formula, symmetry, method, result, measured
CrVO4-type InPO4, -, r2SCAN, density 4.78 g cm⁻³; ΔE vs. competing phases -60 meV per atom; atomization energy per atom 5.09 eV atom⁻¹, density = 4.828 g/cm³ (orthorhombic)
cubic PbHg3Ti4O12, Im-3, r²SCAN+rVV10, density 8.64 g cm⁻³; atomization energy per atom 5.23 eV atom⁻¹, -
tetragonal Li5Ti8O16, P-42m, r2SCAN, density 4.08 g cm⁻³; atomization energy per atom 6.13 eV atom⁻¹; DOS at E_F 0.34 per eV per atom, -
tetragonal ScTiN2, I4_1/amd, PBEsol, density 4.97 g cm⁻³; ΔE vs. competing phases 25 meV per atom; DOS at E_F 0.32 per eV per atom, -
Fe2Cu, I4/mmm, r2SCAN, density 8.13 g cm⁻³; atomization energy per atom 4.24 eV atom⁻¹; DOS at E_F 1.06 per eV per atom, -
tetragonal AgBS2, I-42d, r²SCAN+rVV10, density 4.76 g cm⁻³; ΔE vs. competing phases 11 meV per atom; atomization energy per atom 4.23 eV atom⁻¹, -
As2SO8, Cc, r²SCAN+rVV10, density 4.40 g cm⁻³; ΔE vs. competing phases 55 meV per atom; atomization energy per atom 4.08 eV atom⁻¹, -
ErCuO2, P63/mmc, HSE06, density 7.32 g cm⁻³; ΔE vs. competing phases -11 meV per atom, -
monoclinic SbTe5, P2/m, rev-vdW-DF2, density 6.57 g cm⁻³; ΔE vs. competing phases 42 meV per atom; DOS at E_F 0.51 per eV per atom, -
CsZnBiAs, I4/mmm, r²SCAN+rVV10, density 6.16 g cm⁻³; ΔE vs. competing phases 61 meV per atom; atomization energy per atom 2.39 eV atom⁻¹; DOS at E_F 0.65 per eV per atom, -
cubic K2IrTaO6, Fm-3m, r2SCAN, density 7.43 g cm⁻³; ΔE vs. competing phases 37 meV per atom; atomization energy per atom 5.42 eV atom⁻¹; DOS at E_F 0.19 per eV per atom, -
rhombohedral KNaSb2O6, R-3, r2SCAN, density 4.71 g cm⁻³; ΔE vs. competing phases 12 meV per atom; atomization energy per atom 4.18 eV atom⁻¹, -
monoclinic GeTeO4, P2_1/m, r²SCAN+rVV10, density 5.15 g cm⁻³; ΔE vs. competing phases 91 meV per atom; atomization energy per atom 4.41 eV atom⁻¹, -
monoclinic TaNbO5, Cc, r2SCAN, density 6.98 g cm⁻³; ΔE vs. competing phases 2 meV per atom; atomization energy per atom 7.07 eV atom⁻¹, -
hexagonal LaC6, P6/mmm, r2SCAN, density 4.45 g cm⁻³; atomization energy per atom 7.23 eV atom⁻¹; DOS at E_F 0.235 per eV per atom, -
cubic KSrGeNbO6, F-43m, r2SCAN, density 5.47 g cm⁻³; ΔE vs. competing phases 40 meV per atom; atomization energy per atom 5.61 eV atom⁻¹, -